compound; theory; remark; result
film of tetragonal PaAs2(001) on tetragonal Si3Ge(110) [diamond structure (100)]; r²SCAN+rVV10; -; "shortest film–substrate distance 2.49 Å; interface dipole potential -0.483 eV"
I4/mmm TiAl3(101) on Cmcm CaPtO3(010); r²SCAN+rVV10; -; "shortest film–substrate distance 1.71 Å; interface dipole potential -2.03 eV"
film of spinel ZnRh2O4(100) on tetragonal SrHCl(001); r²SCAN+rVV10; -; "W_sep 1.14 J/m²; shortest film–substrate distance 2.33 Å; interface dipole potential 0.121 eV"
amorphous Ti0.8Si0.2O2 on 4H-SiC; r²SCAN; a learned potential made the glass; "insulator density 2.97 g/cm3; optical permittivity of the dielectric 3.90"
MoxW1−xTe2 (x = 0.5)/HfSeS bilayer; r²SCAN+rVV10 with HSE06 band edges; -; electron barrier from the bottom layer into the top layer 1.02 eV
hexagonal WS2(0001) deposited on hexagonal CdS(0001)A; r²SCAN+rVV10 with HSE06 band edges; -; "hole barrier from the film into the substrate 0.367 eV; electron barrier from the substrate into the film -0.320 eV"
InxGa1−xAs (x = 0.125)/Al0.5Ga0.5As0.75P0.25, coherently strained to (001)-oriented GaAs; HSE06 + SOC; -; "electron barrier from the first layer into the second layer 0.386 eV; hole barrier from the first layer into the second layer 0.424 eV; calculated bandgap of the first layer 1.09 eV; calculated bandgap of the second layer 1.90 eV"
tetragonal WO3(001) deposited on trigonal SrMg2As2(0001); r²SCAN+rVV10 with HSE06 band edges; -; "hole barrier from the film into the substrate -2.76 eV; electron barrier from the substrate into the film -2.95 eV"
film of rhombohedral Sb(0001) on zinc-blende BN(110); r²SCAN+rVV10; this method failed a lab check: work of separation; W_sep 0.278 J/m²
hexagonal PbI2(0001) deposited on cubic Si(111); r²SCAN+rVV10 with HSE06 band edges; -; "hole barrier from the film into the substrate -1.67 eV; electron barrier from the substrate into the film -0.583 eV"
3C-Ag(110) on a tetragonal AlInAs2(100) [zincblende (110)] substrate; r²SCAN+rVV10 with HSE06 band edges; this method failed a lab check: a barrier's change between two metals on one substrate; "Schottky barrier Φ_n 0.860 eV; Schottky barrier Φ_p 0.538 eV"
cubic Mg3NF3(100) deposited on cubic BaSnO3(100); r²SCAN+rVV10 with HSE06 band edges; -; "hole barrier from the film into the substrate 0.289 eV; electron barrier from the substrate into the film 3.19 eV"